DFT results

Within r²SCAN, V3Se2S2 (C2/m) is found to have an elastic constant (C11) of 131 GPa, an elastic constant (C12) of 38.9 GPa, an elastic constant (C13) of 45.0 GPa, an elastic constant (C22) of 134 GPa, an elastic constant (C23) of 47.7 GPa and an elastic constant (C33) of 156 GPa.